Simulation summary

1. amorphous Ga-Zn-O with Ga:Zn = 5:1, O atom (bonded to 3 Ga; 1.90 Å from the defect) at an O vacancy (charge +2; the missing O was bonded to 3 Ga; nearest metals Ga at 1.5 Å, Ga at 2.0 Å, Ga at 2.8 Å, Ga at 3.0 Å and Ga at 3.4 Å): HSE06 on r²SCAN geometries (remark: such values missed their lab check; a learned potential made the glass) ¹⁷O C_Q 4.60 MHz
2. reactant complex of the gas-phase ligand exchange Mo(CH2CHCH2)Cp(CO)2 + AlH(CH3)2 → MoHCp(CO)2 + Al(CH2CHCH2)(CH3)2, singlet state: ωB97M-V//ωB97X-D3(BJ) (remark: not checked against measurements) enthalpy change from the free reactants at 298 K -49.1 kJ mol⁻¹
3. short-circuited metal-ferroelectric-metal stack of orthorhombic Pca2_1 Hf<sub>0.5</sub>Zr<sub>0.5</sub>O<sub>2</sub>(001) with LaO-terminated LaNiO<sub>3</sub>(001) on both sides, 8 cation planes thick, ordered alloy, cubic perovskite LaNiO3 strained to fit the film, abrupt single-domain model, polarization counted from cubic fluorite: self-consistent HSE06 on r²SCAN+rVV10 geometries (remark: the same calculation in HSE06 missed its lab check; the electrode is strained by up to 6.2%; an electrode reconstructed; a hybrid is unreliable in the metal) n-type Schottky barrier with polarisation pointing away from the interface 3.28 eV, n-type SBH (polarization into the interface) 2.51 eV, hole SBH at the interface on the tail side of the polarization vector 2.45 eV, p-type SBH (polarization into the interface) 3.22 eV
4. a-InGaZnO (In:Ga:Zn = 1:4:1), Ga atom (bonded to 4 O; to 5 O without the defect; 2.33 Å from the defect) at interstitial H (charge -1; as a hydroxyl; nearest metals Ga at 2.3 Å, Ga at 2.5 Å, Ga at 2.5 Å, Ga at 2.9 Å and In at 3.3 Å): HSE06 on r²SCAN geometries (remark: such values missed their lab check; a learned potential made the glass; metals trap two of the electrons, and in HSE06 such forms are almost never as stable as charge +1; includes a lasting rearrangement of the glass) gallium-71 quadrupolar coupling C_Q -11.7 MHz
5. protonolysis reaction TaBr<sub>5</sub> + HN(CH<sub>3</sub>)<sub>2</sub> → Ta(N(CH<sub>3</sub>)<sub>2</sub>)Br<sub>4</sub> + HBr in the gas phase: ωB97X-D3(BJ) length of the reacting Ta–Br bond in the first reactant 2.46 Å, Mayer bond order of the first reactant's reacting tantalum–bromine bond 1.15, q<sub>Hirshfeld</sub>(Ta) in the first reactant 0.48 e, reacting H-N bond distance in reactant 2 1.01 Å, Mayer bond order of the second reactant's reacting hydrogen–nitrogen bond 0.98
6. HfSiO<sub>4</sub> with an amorphous structure, reaction Si-O + HCl → Si-Cl + H-O of one molecule with one Si-O bond, one Si–O site (1.57 Å) chosen for a low transition state, Si attacked and bonded to 4 O, O leaving and bonded to 1 Si and 1 Hf at 163° to the bond, measured in the product: r²SCAN+rVV10 (remark: a learned potential made the glass; other bonds change too; the molecule splits at another bond first; the attacked bond doesn't fully break) net charge on the attacked Si by Bader partitioning 3.21 e, leaving O Bader charge -1.42 e, Bader effective charge of the Cl atom originating from the molecule -0.74 e, atoms-in-molecules (AIM) net charge of the transferred hydrogen 0.65 e
7. 4H-SiC (P63mc), P on Si's site next to a vacancy of Si, on the hexagonal site of Si and the quasi-cubic site of Si, net spin 3 μB at charge 0 and 2 μB at charge -1, in a metastable form at charge -1: HSE06 hybrid DFT (remark: the spin is unsure; such barriers missed their lab check, and real ones can be far lower) electron capture barrier from Marcus theory (initial charge state 0) 0.98 eV, classical barrier for hole capture at charge state -1 (configuration-coordinate diagram) 2.15 eV, Marcus barrier height for hole trapping at the defect with charge -1 2.14 eV
8. Mo(110) (clean), band of the Mo-F stretch of F bonded to Mo and W (4 modes per cell) at the reacting site before the step WF5* → WF4* + F* (earlier: WF6 dissociates at its bond to F), cell covering 1.1 square nanometres: r²SCAN+rVV10 average length of the stretching bonds 2.208 Å, axial component of the bond's Cartesian interatomic force constant 4.0 eV/Å², contrib. of named motion to band 77 %
9. monoclinic HfO2 (P21/c), Sc on Hf's site next to W on Hf's site, charge +1, atom: Sc with 7 O at 2.04 to 2.30 Å, part of the defect: PBEsol ΔSCF on r²SCAN geometries (remark: such values missed their lab check, which had only other elements) Sc 2p core-level shift with respect to Sc_Hf in the -1 charge state 0.55 eV
10. low quartz (silica), Si-site P complexed with O-site C (P<sub>Si</sub>–C<sub>O</sub>), net magnetization 0 μB (q = +3), 1 μB (q = +2): r2SCAN meta-GGA (remark: one charge is never the lowest (negative U); the pair isn't bound at some charges; an unsure charge correction; one vibration describes it poorly; such values missed their lab check) Huang–Rhys factor in charge state +3, starting from the geometry of charge state +2 79, effective phonon energy at charge +3, +3/+2 configuration coordinate 17 meV, Huang–Rhys factor in charge state +2, starting from the geometry of charge state +3 52, effective phonon energy at charge +2, +3/+2 configuration coordinate 49 meV, photoluminescence linewidth at 0 K for recombination of a conduction-band electron with the defect in charge state +3 0.52 eV
11. HBr-covered tetragonal SrTiO<sub>3</sub>(001), TiO<sub>2</sub>-terminated, at 5.0 HBr per nm², starting from the bare surface, removal of one surface atom as TiBr4(g), simulation cell with a 1.21 nm² cross-section parallel to the surface: RPBE//r²SCAN+rVV10 (remark: not checked against measurements; a rebuilt layer, which a real surface needn't reach; an upper bound) energy required for removal at the least strongly held site found, any ligands being taken from the surface 2.16 eV
12. trigonal Ni<sub>2</sub>Al<sub>3</sub> (#164), He diffusing interstitially, He surrounded by 2 Ni and 1 Al at the rate-determining saddle point for three-dimensional diffusion: r2SCAN meta-GGA He Bader charge -0.23 e, helium atomic volume V from Bader partitioning 4.0 Å^3
13. a-SiO_x with x = 1.75 (simulation cell: Si<sub>40</sub>O<sub>70</sub>), reaction Si-Si + HCl → Si-Cl + H-Si of one molecule with one Si-Si bond, at one 2.35 Å bond picked for a low transition state, with the attacked Si bonded to 3 O and 1 Si, and the leaving Si to 3 O and 1 Si at angles of 102°, 103° and 132° to the bond, before the molecule comes: r²SCAN+rVV10 (remark: the glass is a bond-switching model) net charge on the attacked Si by Bader partitioning 2.55 e, leaving Si Bader charge 2.36 e
14. amorphous Ga-Zn-O with Ga:Zn = 1:2, O vacancy (charge +1; the missing O was bonded to 3 Ga and 1 Zn; nearest metals Ga at 1.7 Å, Ga at 1.9 Å, Ga at 2.3 Å, Zn at 2.4 Å and Ga at 3.1 Å): HSE06 on r²SCAN geometries (remark: not checked against measurements; a learned potential made the glass; this form is never the stable one in HSE06) second-moment width √M<sub>2</sub> of the full In, Ga and H ESR hyperfine envelope 35.9 mT, second-moment width √M<sub>2</sub> of the full In, Ga and H ESR hyperfine envelope omitting the nucleus with the largest share of M<sub>2</sub> 16.2 mT, PR_spin (fraction of cell, ≈160 atoms) 0.062
15. H(ads) on Mo<sub>3</sub>Si(110) (Si termination, N precoverage 11.8 nm⁻²), 1.35 nm² of surface per periodic cell: rev-vdW-DF2 (remark: this method missed its lab check on clean surfaces; the surface itself rearranges; the layer rearranges into a higher form than its reference, and a lower one may exist; the layer has a lower arrangement that the search missed; may include a further rebuilding of the surface) formation energy referenced to gas-phase H<sub>2</sub> -1.05 eV, adsorption energy difference from the bare surface (positive if weaker) -0.96 eV
16. isolated Ru atom on a suspended pristine 1T-PtSe<sub>2</sub> monolayer: RPBE on r²SCAN+rVV10 geometries (remark: the same calculation in r2SCAN+rVV10 missed its lab check; may not be converged; at its deepest site the atom has taken the place of one Pt, which it pushed off) adsorption energy at the most stable site, relative to the isolated atom (positive = bound) 3.57 eV